When a freestanding HfO2 membrane with (100) faces and 6 cation layers, derived from the centrosymmetric Pbcn polymorph (hkl for a 4.9 × 5.7 × 5.2 Å cell, ε_biax = +3%, bare) is calculated with HSE06 on r²SCAN+rVV10 geometries (remark: not checked against measurements), the surface energy (mean of both faces, relative to the equally strained crystal) is 1.65 J/m², the total energy referenced to the zero-strain bulk monoclinic phase (space group P21/c) is 640.4 meV per cation, the total energy of the uncleaved crystal at matching strain relative to that of undeformed monoclinic bulk (space group P21/c) is 99.2 meV per cation and the absolute electrostatic potential energy difference between the vacuum regions on either side of the slab is 0.00 eV.